Simulation summary

Compound; Space group; Case; Theory; Remark; Result
a single Pt adatom on monolayer WS2; -; -; r2SCAN+rVV10; -; "distance to the nearest S atom (at the easiest hop's saddle) 2.12 Å; height above the clean surface's outermost atom (at the easiest hop's saddle) 1.76 Å; Bader charge (at the easiest hop's saddle) -0.02 e; magnitude of its Hirshfeld spin moment (at the easiest hop's saddle) 0.00 μB"
TiN; Fm-3m; Co on Ti's site at the coherent twin boundary through the cations on (111); r²SCAN; -; "Bader charge of Co (on the site nearest the fault plane) 0.91 e; distance from Co to its nearest atom (on the site nearest the fault plane) 2.195 Å; Bader charge of Co (far from the fault) 0.95 e; distance from Co to its nearest atom (far from the fault) 2.151 Å; relaxation volume (far from the fault) -0.7 Å³"
(110) MgF2; -; ligand transfer F* + SiCl(CH3)3 → Cl* + SiF(CH3)3, which hands Cl to a top Mg atom (originally bonded to 5 F), 1.58 nm² slab cell; r2SCAN+rVV10; not checked against measurements; "adsorption energy before reaction (negative if bound) -1.03 eV; reaction energy (from the separated reactants to the adsorbed products, before desorption) -0.69 eV"
H-terminated Si(100)-(2×1) with one H per dimer atom; -; reaction Si-H* + Al(OMe)3 → Si-Al(OMe)2* + MeOH (ligand exchange on a hydrogen-ended surface), A_cell = 1.18 nm²; transition-state theory on HSE06-D3(BJ)//r2SCAN+rVV10 with a ωB97M-V cluster correction; "not checked against measurements; the products lie above the transition state"; "log10 of the rate constant of crossing the barrier in s⁻¹ (from the adsorbed state, 100 °C) -1.6; log10 of the rate constant of crossing the barrier in s⁻¹ (from the adsorbed state, 200 °C) 1.5; log10 of the rate constant of crossing the barrier in s⁻¹ (from the adsorbed state, 300 °C) 3.5; log10 of the rate constant of crossing the barrier in s⁻¹ (from the adsorbed state, 400 °C) 4.9"
ZrO2 (polar orthorhombic Pca2₁) doped with Zn on 3.12% of the cation sublattice and charge-balanced by vacancies on 1.56% of O sites; -; ε = 0% (biaxial), (001) film, Zr31ZnO63 SQS supercell, uniform P reversal along the tetragonal-mediated path; r2SCAN+rVV10; "this method missed its lab check; real films switch at far lower fields"; "intrinsic coercive field from the path's steepest slope (forward) 8.3 MV/cm; intrinsic coercive field from the path's steepest slope (backward) 6.7 MV/cm"
MoN; Pnma, #62; Sn-for-Mo substitution; r²SCAN; -; "Bader charge of Sn 1.79 e; magnetic moment of Sn 0 μB; relaxation volume 5.3 Å³; shortest Sn-N distance 2.19 Å; shortest Sn-Mo distance 2.74 Å"
Ru2Al3; I4/mmm, #139; Ir diffusion by exchange with a vacancy, substitutional on the Ru site, paired with V_Ru; r²SCAN; -; "Bader charge of Ir (at the transition state) -2.50 e; magnetic moment of Ir (at the transition state) 0 μB; relaxation volume (at the transition state) 5.0 Å³; shortest Ir-Al distance (at the transition state) 2.34 Å"
a-In2O3; -; "In atom (neighbours O at 2.01, 2.10, 2.15, 2.22 and 2.51 Å; nearest metal In at 3.15 Å; 2.44 Å from the defect) at an O vacancy (charge +2; the missing O was bonded to 3 In; nearest metals In at 2.1 Å, In at 2.2 Å, In at 2.4 Å, In at 2.8 Å and In at 3.3 Å)"; HSE06 on r2SCAN geometries; "such values missed their lab check, which had only other elements; a learned potential made the glass"; "quadrupole coupling C_Q of ¹¹⁵In -361 MHz; field-gradient asymmetry η 0.68"
O vacancy near the SiO2/Si0.75Ge0.25(001) interface, with Si0.75Ge0.25 strained to Si; -; 0.9 Å into the Si0.75Ge0.25 from interface 1, total charge 0, reaction: Si-Si + H2O → Si-OH + H-Si; r2SCAN+rVV10; "one path at one site in one model; the bonds that change differ from those named; the reactants have a lower arrangement; not checked against measurements"; energy of the initial state relative to the neutral site alone and H2O in the gas -0.32 eV
substrate-free HfO2 film 8 cation layers thick, cut parallel to the (112) plane of the tetragonal P42/nmc crystal; -; each surface loses 3 O per 36 Å² cell and gains 2 F per O lost, hkl referred to a 3.6 × 3.6 × 5.2 Å cell; r2SCAN+rVV10; "not checked against measurements; it may have no barrier to the lower form; only metastable; the k-mesh can miss a band edge"; "electron affinity (from the bulk band edge, face with the higher vacuum level) 4.93 eV; electron affinity (from the bulk band edge, face with the lower vacuum level) 4.88 eV"
an As vacancy near the interface of Al2O3 on Ga-terminated GaAs(001); -; 4.7 Å into the GaAs from interface 1, the upper cation-terminated (001) face of GaAs against Al2O3, at a site bonded to 4 Ga; HSE06; "one site in one model; the defect moves or rebonds away from this site; this method missed its lab check"; "transition level above valence band of GaAs (-1/-3) 0.92 eV; transition level below conduction band of GaAs (-1/-3) 0.33 eV; transition level above valence band of amorphous Al2O3 (-1/-3) 3.66 eV; transition level below conduction band of amorphous Al2O3 (-1/-3) 1.77 eV"
reconstructed hydroxylated tetragonal SrTiO3(001), SrO-terminated, with OH bridging two Sr and lattice OH, after replacing 6.6 OH per nm² by Br; -; 1.21 nm² slab cell; HSE06//r2SCAN+rVV10; a rebuilt layer, which a real surface needn't reach; "highest occupied level of the slab's upper half (relative to vacuum) -7.38 eV; lowest unoccupied level of the slab's upper half (relative to vacuum) -4.58 eV"
a-GaZnO (Ga:Zn = 5:1); -; Ga atom (bonded to 5 O at 1.83 to 2.05 Å) (the higher in coupling of 2 such), quenched structure 8, no defects; LAK on r2SCAN geometries; "such values missed their lab check; a learned potential made the glass"; quadrupole coupling C_Q of ⁷¹Ga -15.8 MHz
hydroxylated α-Al2O3(0001), with 15.3 bridging OH per nm²; -; reaction O-H* + GeH4 → O-GeH3* + H2 (first ligand exchange), 1.37 nm² cell; RPBE//r2SCAN+rVV10; r2SCAN+rVV10 missed its lab check on barriers; "activation barrier (from the adsorbed state) 2.39 eV; transition-state energy (relative to the separated reactants) 2.51 eV; reverse barrier (from the adsorbed products) 1.86 eV; overall barrier (largest rise from any state to a later one, desorption included) 2.51 eV"
GaN (P63mc) with Zr on 6.25% of the Ga sites (2.7×10²¹ cm⁻³); -; periodic array of neutral dopants, at the undoped r2SCAN lattice, no spin-orbit coupling; TASK on r2SCAN geometries; "not checked against measurements; the mass is rough, as the band is strongly mixed; dopant states pin the Fermi level, so the carrier count is an estimate"; band velocity relative to the undoped band's (corrected for the array's band folding, conduction band, at the level that 0.5 electrons per dopant would reach) 0.96
2H-AlN; -; H interstitial adjacent to a Sc-for-Al substitution, charge +1, atom: N with 1 H at 1.03 Å, 3 Al at 1.96 to 1.99 Å and 1 Sc at 2.13 Å, 1.0 Å from the defect; HSE06 ΔSCF on r2SCAN geometries; such values missed their lab check; core-level N 1s binding-energy shift (relative to the perfect crystal) 2.15 eV
the aqueous conversion of [Sn(C2O4)2(H2O)2] (octahedral, singlet, ligand bound by 4 carboxyl O) to [Sn(C2HO4)(C2O4)(OH)(H2O)2] (octahedral, singlet, ligand bound by 3 carboxyl O, protonated at carboxyl O); -; "balanced by liquid water; ligand, in any protonation state: oxalate"; ωB97M-V/SMD//B3LYP-D4 with no outer waters; not checked against measurements; standard Gibbs energy change at 25 °C 6.8 kJ/mol
zinc-blende InP; F-43m, #216; Os-for-In substitution, total spin moment of 0 μB in the +1 charge state and 1 μB in the 0 charge state; DD-r2SCAN; such barriers missed their lab check, and real ones can be far lower; "Marcus capture barrier (electron capture at charge +1) 0.11 eV; classical capture barrier from the configuration-coordinate curves (hole capture at charge 0) 1.29 eV; Marcus capture barrier (hole capture at charge 0) 1.09 eV"
BN; F-43m; interstitial O, charge -2; PBEsol (partly with r2SCAN force constants) + T-matrix; "not checked against measurements; the defect's scattering is probably a little low; a charged defect's resonance can depend on the cell's size"; lowest resonant phonon-scattering frequency (sharp or broad, from the scattering phase shifts) 9.6 THz
Ga-N bond breaking by HF(aq) plus H3O⁺(aq) in GaN modeled as a Ga(OH)2(H2O)-NHGa(OH)2(H2O) cluster; -; 3 extra explicit H2O, [preassociated etchant] = 1 M, via initial coordination of the entering group to the metal; B3LYP-D4/C-PCM; "this method missed its lab check; rough, as its top isn't a saddle; the metal has fewer neighbors than in many solids, so may react far more easily than its film; the metal may hold too few waters; ωB97M-V's barriers on metals are below measured ones; forms with a further bridge, which can be much lower, were left out"; Gibbs energy rise at 25 °C (between the two points that set ωB97M-V's barrier) 67.6 kJ/mol
intermediate in the aqueous cleavage of the Ge-O bond of GeH(GeH3)2-OH (a cluster model of germanium) by F⁻; -; "3 further explicit waters, etchant at 1 mol/L, associative path; at this point: adduct"; B3LYP-D4/C-PCM; -; "Ge-O distance (bond to the leaving group) 1.924 Å; Ge-F distance (new bond) 2.339 Å; angle between the new bond and the bond to the leaving group 174 degrees"
oxygen vacancy near the a-SiO2/β-Ga2O3(-201) interface; -; 1.0 Å into β-Ga2O3 from interface 1; HSE06; "one site in one model; shallow levels aren't counted"; stable charge with the Fermi level at the VBM of β-Ga2O3 2 e
polar orthorhombic Hf0.5Zr0.5O2 whose cation sites are 6.25% Al and 3.12% Ti, with 1.56% of the O sites vacant to compensate; -; zero stress, one Zr15Hf14Al2TiO63 special quasirandom structure (SQS); r2SCAN+rVV10; -; "effective coordination number of Al 5.0; mean bond length of Al 1.906 Å; effective coordination number of Hf 6.6; mean bond length of Hf 2.125 Å; effective coordination number of Zr 6.5; mean bond length of Zr 2.133 Å"
clean (010) surface of β-Ga2O3; -; "Si atom (in Cl4Si2; bonded to 2 Cl and Si, and to O of the surface; Si-Cl 2.04 Å, Si-Si 2.36 Å, Si-surface O 1.60 Å) of reacted Si2Cl6 (split into Cl4Si2 (on O) and 2 × Cl (on Ga)), adsorbate coverage of 0.73 per nm²"; r2SCAN ΔSCF on r2SCAN+rVV10 geometries; "its lab check passed, but had no case like this; the surface is metastable, as it has a lower form; other products may be lower"; core-level Si 2p3/2 binding energy (from the vacuum level of the adsorbate-free surface, calibrated to one measured line) 107.47 eV
ZB GaAs; -; vacancy on the As sublattice adjacent to a Sn-for-Ga substitution, net spin moment: 1 μB for charge +1, 0 μB for charge 0, metastable defect configuration for charge +1; r²SCAN; "one charge is never the lowest (negative U); one vibration describes it poorly; from an extrapolated curve; such barriers missed their lab check, and real ones can be far lower"; "Marcus capture barrier (electron capture at charge +1) 0.03 eV; classical capture barrier from the configuration-coordinate curves (hole capture at charge 0) 0.02 eV; Marcus capture barrier (hole capture at charge 0) 0.02 eV"
3C-SiC; F-43m; Mg on Si's site, net spin 1 μB at charge -1 and 0 μB at charge -2; DD-r2SCAN; such barriers missed their lab check, and real ones can be far lower; "classical capture barrier from the configuration-coordinate curves (electron capture at charge -1) 0.25 eV; Marcus capture barrier (electron capture at charge -1) 0.34 eV; Marcus capture barrier (hole capture at charge -2) 0.58 eV"
HBr adsorbed on Si-terminated NbSi2(10-12) precovered with 6.5 Br per nm²; -; 1.53 nm² cell; rev-vdW-DF2; the surface itself rearranges; Br-H bond length within the adsorbate 1.45 Å
rutile SnO2; P42/mnm, #136; N-for-O substitution, total spin moment of 1 μB in the 0 charge state and 0 μB in the -1 charge state; HSE06 + one-dimensional multiphonon theory; "other routes probably dominate; such values missed their lab check badly, and real capture can be far faster"; "direct multiphonon capture cross-section at 300 K (hole capture at charge -1) 7.9e-19 cm²; direct multiphonon capture cross-section at 150 K (hole capture at charge -1) 1.8e-19 cm²; direct multiphonon capture cross-section at 450 K (hole capture at charge -1) 4.4e-18 cm²; direct multiphonon capture coefficient at 300 K (hole capture at charge -1) 7.8e-12 cm³/s; activation energy of the capture cross-section near 300 K (hole capture at charge -1) 0.09 eV"
W; Im-3m, #229; W-site Mg impurity at the mixed dislocation (b = 1/2⟨111⟩, character angle 71°), b = 1/2⟨111⟩, ξ ∥ ⟨111⟩, (110) glide plane, defect repeated periodically every 8.2 Å along the line; PBEsol; -; "distance from Mg to its nearest atom (at the core) 2.74 Å; Löwdin charge of Mg (at the core) 1.16 e; distance of its best site from the core's centre 2.4 Å; excess Voronoi volume of its best site in the clean core 13.0 %"
rearranged bare monoclinic ZrO2(001) after adsorption of 2.8 HBr/nm²; -; removal of one surface atom as H2O(g), 1.07 nm² slab cell; RPBE//r2SCAN+rVV10; "not checked against measurements; a rebuilt layer, which a real surface needn't reach; an upper bound"; removal energy (at the easiest site found, with any ligands taken from the surface) 1.15 eV
hexagonal La2O3; P-3m1, #164; O self-interstitial adjacent to a Zr-for-La substitution, charge +2, spin 1/2, about C1 symmetry, nucleus: O with 1 O at 1.33 Å, 1 Zr at 2.33 Å and 3 La at 2.57 to 2.97 Å, part of the defect and with the most spin; DD-PBE0 on HSE06 geometries; -; "isotropic ¹⁷O hyperfine coupling a -43.9 MHz; axial ¹⁷O hyperfine coupling b (A∥ = a + 2b) -86.3 MHz; net spin on the atom (in its Voronoi cell) 0.468 electrons"
*CHCHCHCCHCH + *O → *CHCHCCHCHC + *OH on Rh(100); -; -; RPBE//rev-vdW-DF2; -; activation barrier from the separately adsorbed reactants 0.65 eV